Simulation summary

With GGA-PBEsol, we obtain for LiZrPdAl (F-43m, no. 216) (remark: doubtful) a static dielectric constant κ of 29.1.
With GGA-PBEsol, we obtain for Fr3HF2 (P-3m1, no. 164) a static dielectric constant κ of 11.3.
With r²SCAN, we obtain for Ga3VO7 (R3m, no. 160) (-1% biaxial strain in the (11-20) plane) a static dielectric constant κ of 9.9.
With GGA-PBEsol, we obtain for PbBiVO5 (P-1) a static dielectric constant κ of 24.6.
Calculations on Rb2CdF4 (I4/mmm, no. 139) (+0.8% biaxial strain in the (001) plane) with r2SCAN+D3(BJ)-ATM yield a static dielectric constant κ of 11.4.
Calculations on K2CdGeO4 (I-4) with r²SCAN yield a static dielectric constant κ of 12.2.
With r²SCAN, we obtain for LaAgOSe (P4/nmm, no. 129) (-1% uniaxial strain along [001]) a static dielectric constant κ of 21.5.
Calculations on MgZn5S3Se3 (P3m1) (+2.4% biaxial strain in the (0001) plane) with GGA-PBEsol yield a static dielectric constant κ of 9.6.
With GGA-PBEsol, we obtain for SrCaMgAsSb (Cmc21, no. 36) (remark: doubtful) a static dielectric constant κ of 16.4.
Calculations on KHCl2 (I4/mcm, no. 140) with r2SCAN+D4 yield a static dielectric constant κ of 8.1.
Calculations on YSc5WO12 (P1, no. 1) (+2% biaxial strain in the (001) plane, other dimensions held) with r²SCAN yield a static dielectric constant κ of 35.9.
With GGA-PBEsol, we obtain for KSrHgBi (F-43m, no. 216) (remark: doubtful) a static dielectric constant κ of 34.9.
Calculations on Ba2MgAl2O6 (R-3m, no. 166) with GGA-PBEsol yield a static dielectric constant κ of 17.6.
With GGA-PBEsol, we obtain for CsBaCO3F (P-6m2, no. 187) a static dielectric constant κ of 9.3.
Calculations on SrCd3S4 (P4/mmm) with r2SCAN+D3(BJ) yield a static dielectric constant κ of 68.0.
Calculations on Ca3PbF8 (Pm-3m, no. 221) (+0.8% biaxial strain in the (001) plane) with GGA-PBEsol yield a static dielectric constant κ of 11.6.